First-principles data

[r2SCAN+rVV10] LaScO3 (111)/Mo2N (101) junction, which rearranged (remark: an idealized interface; this method failed its lab check): inverse interfacial capacitance density at fixed ionic positions = -0.3 m²/F, clamped-ion equivalent oxide thickness change ΔEOT = -0.1 Å
[r2SCAN+rVV10] La2SiO5 (100)/Fe (110) junction (remark: an idealized interface; this method failed its lab check): inverse interfacial capacitance density at fixed ionic positions = -1.0 m²/F, clamped-ion equivalent oxide thickness change ΔEOT = -0.3 Å
[r2SCAN+rVV10] AlN (11-20)/MoN (11-20) junction (remark: an idealized interface; this method failed its lab check): inverse interfacial capacitance density at fixed ionic positions = 0.1 m²/F, clamped-ion equivalent oxide thickness change ΔEOT = 0.0 Å
[r2SCAN+rVV10] hexagonal BN (0001)/WSi2 (110) junction (remark: an idealized interface; this method failed its lab check): inverse interfacial capacitance density at fixed ionic positions = -1.5 m²/F, clamped-ion equivalent oxide thickness change ΔEOT = -0.5 Å
[r2SCAN+rVV10] BaF2 (111)/TaC (100) junction (remark: an idealized interface; this method failed its lab check): inverse interfacial capacitance density at fixed ionic positions = 0.5 m²/F, clamped-ion equivalent oxide thickness change ΔEOT = 0.2 Å
[r2SCAN+rVV10] ScAlN2 (110)/FeCo (110) junction (remark: an idealized interface; this method failed its lab check): inverse interfacial capacitance density at fixed ionic positions = -1.1 m²/F, clamped-ion equivalent oxide thickness change ΔEOT = -0.4 Å
[r2SCAN+rVV10] Nb2O5 (100)/tetragonal MoO2 (101) junction (remark: carriers leaked into the film; an idealized interface; this method failed its lab check): inverse interfacial capacitance density at fixed ionic positions = -0.4 m²/F, clamped-ion equivalent oxide thickness change ΔEOT = -0.1 Å
[r2SCAN+rVV10] Fm-3m BaF2(111) on Fm-3m Cu(111) (remark: an idealized interface; this method failed its lab check): inverse interfacial capacitance density at fixed ionic positions = -0.5 m²/F, clamped-ion equivalent oxide thickness change ΔEOT = -0.2 Å
[r2SCAN+rVV10] tetragonal ZrO2 (101)/1L-MoS2 junction (remark: an idealized interface; this method failed its lab check): inverse interfacial capacitance density at fixed ionic positions = 10.8 m²/F, clamped-ion equivalent oxide thickness change ΔEOT = 3.7 Å
[r2SCAN+rVV10] ferroelectric orthorhombic ZrO2 (210)/hexagonal Co (10-10) junction (remark: an idealized interface; this method failed its lab check): inverse interfacial capacitance density at fixed ionic positions = 0.2 m²/F, clamped-ion equivalent oxide thickness change ΔEOT = 0.1 Å